First-principles data

At the optB88-vdW//rev-vdW-DF2 level, the reaction Rh(CH2CHCHCH2)(Cp)* → Rh(CH2CHCHCH)(Cp)* + H* on Rh(111) precovered with 5.7 NH per nm² (periodic surface cell of 1.57 square nanometres) (remark: the same calculation in rev-vdW-DF2 missed its lab check on clean surfaces' barriers; an adsorbate's ring lies on the surface, and has nearly left its metal; an adsorbed state may be short-lived) shows a reaction barrier measured from the adsorbed reactant of 0.96 eV.

At the optB88-vdW//rev-vdW-DF2 level, the reaction Ir(MeCp)(cod)* → Ir(cyclo[C(CH2)CHCHCHCH])(cod)* + H* on Ir(211) precovered with 5.5 H per nm² (1.82 nm² cell, cod: 1,5-cyclooctadiene) (remark: the same calculation in rev-vdW-DF2 missed its lab check on clean surfaces' barriers; an adsorbate's ring lies on the surface, and has nearly left its metal; the barrier may be far too high, as the path may not begin at the reactant's lowest pose) shows a reaction barrier measured from the adsorbed reactant of 0.99 eV.

According to rev-vdW-DF2, CH₃CH(CH₃)OH* → CH₃CH(CH₂)OH* + H* on Ru(0001) precovered with 2.0 CH₂CHCHCH₂/nm² (periodic surface cell of 1.02 square nanometres) (remark: this method missed its lab check on clean surfaces' barriers) has a reaction barrier measured from the adsorbed reactant of 0.81 eV and an ETS(covered) − ETS(clean), both relative to the gas phase of 0.41 eV.

According to optB88-vdW//rev-vdW-DF2, the reaction AlH3(N(CH3)3)* → AlH2(N(CH3)3)* + H* on Al-terminated θ-CuAl2(001) precovered with 2.2 hfac per nm² (1.83 nm² cell, hfac: hexafluoroacetylacetonate) (remark: the same calculation in rev-vdW-DF2 missed its lab check on clean surfaces' barriers; the surface itself rearranges; the layer rearranges into a lower form than its reference; the layer has a lower arrangement that the search missed; counts from the reactant's rearranged layer; the top may be too high, as its layer is in a higher form than the reactant's; the search may have missed a lower arrangement of the layer) has a reaction barrier measured from the adsorbed reactant of 0.51 eV.

According to rev-vdW-DF2, dissociation of adsorbed CH₃C(CH₃)NCHCH₂ into CH₃C(CH₃)NCHCH* and H* on Al-terminated Ni₂Al₃(101̄1) (remark: this method missed its lab check) has a reaction barrier measured from the adsorbed reactant of 1.30 eV and a transition-state energy relative to the gas-phase reactant of -1.59 eV.

According to RPBE//rev-vdW-DF2, the reaction Ru(acac)2(CO)2* → Ru(CH3C(O)CC(CH3)O)(acac)(CO)2* + H* on Al-terminated RuAl(100) precovered with 1.9 CH3CH(CH2)CH3 per nm² (1.61 nm² cell, acac: acetylacetonate) has a reaction barrier measured from the adsorbed reactant of 0.95 eV and an ETS(covered) − ETS(clean), both relative to the gas phase of 0.54 eV.

At the r2SCAN+rVV10//rev-vdW-DF2 level, the reaction Al(Cp)* → Al* + (Cp)* on Al-terminated D023-ZrAl3(110) (remark: the same calculation in rev-vdW-DF2 missed its lab check) shows a reaction barrier measured from the adsorbed reactant of 0.73 eV and a transition-state energy relative to the gas-phase reactant of -1.39 eV.

According to rev-vdW-DF2, the reaction hfac* → CF2C(O)CHC(CF3)O* + F* on Al/Cu-terminated η2-CuAl(001) (axes b < c < a) (hfac: hexafluoroacetylacetonate) (remark: this method missed its lab check) has a reaction barrier measured from the adsorbed reactant of 0.01 eV.

At the RPBE//rev-vdW-DF2 level, the reaction Si2H6* → 2 SiH3* on Si-terminated MnP-type RhSi(011) (axes b < a < c) precovered with 12.6 Si per nm² (periodic surface cell of 1.58 square nanometres) (remark: the search may have missed a lower arrangement of the layer; the reactant is unbound in this method, so this means little) shows a reaction barrier measured from the adsorbed reactant of 0.99 eV.

At the optB88-vdW//rev-vdW-DF2 level, the reaction HCOOH* → CHOH* + O* on Mo(321) precovered with 10.8 F per nm² (1.11 nm² cell) (remark: the same calculation in rev-vdW-DF2 missed its lab check on clean surfaces' barriers) shows a reaction barrier measured from the adsorbed reactant of 0.34 eV, an ETS − E(separately adsorbed products) of 0.86 eV and an ETS(covered) − ETS(clean), both relative to the gas phase of 0.98 eV.

According to rev-vdW-DF2, the dissociation of adsorbed SiBr₂CH₃ into adsorbed SiBrCH₃ and Br on Si/Ti-terminated C54 TiSi₂(131) (a < b < c setting) (remark: this method missed its lab check) has a reaction barrier measured from the adsorbed reactant of 0.02 eV.

At the rev-vdW-DF2 level, SiH₃CH₃* → SiH₂CH₃* + H* on TaSi₂(101̄2), Si-terminated, 3.9 N(CH₃)₂ nm⁻² precoverage (periodic surface cell of 1.53 square nanometres) (remark: this method missed its lab check on clean surfaces' barriers; an adsorbed state may be short-lived; the surface itself rearranges; the layer rearranges into a higher form than its reference, and a lower one may exist; getting through the layer probably has a higher barrier) shows a reaction barrier measured from the adsorbed reactant of 0.05 eV.

According to RPBE//rev-vdW-DF2, Al(C₂H₅)₃* → Al(C₂H₅)₂* + C₂H₅* on Al₃Ta(110) with Al termination and a N(CH₃)₂ precoverage of 2.9 per nm² (periodic surface cell of 1.4 square nanometres) (remark: it may split as it lands; the layer rearranges into a higher form than its reference, and a lower one may exist; the reactant is unbound in this method, so this means little) has a reaction barrier measured from the adsorbed reactant of 1.33 eV.

At the RPBE//rev-vdW-DF2 level, the reaction CHOH* → COH* + H* on Hf/N-terminated HfN(100) shows a reaction barrier measured from the adsorbed reactant of 1.34 eV.

At the rev-vdW-DF2 level, Ni(iPr-amd)2* → Ni(CH₃CH(CH₂)NC(CH₃)NCH(CH₃)CH₃)(iPr-amd)* + H* on Al/Ni-terminated NiAl(110) precovered with 4.9 C₂H₅ per nm² (1.64 nm² cell, iPr-amd: N,N'-diisopropylacetamidinate) (remark: this method missed its lab check on clean surfaces' barriers; the barrier may be too high, as the path starts above the reactants' lowest state) shows a reaction barrier measured from the adsorbed reactant of 2.21 eV and a transition-state energy relative to the gas-phase reactant of 1.28 eV.

At the RPBE//rev-vdW-DF2 level, the reaction SiH2CH2CHCH2* → CH2CHCH2* + SiH2* on Ni/Si-terminated NiSi(010) (axes b < a < c) shows a reaction barrier measured from the adsorbed reactant of 0.87 eV.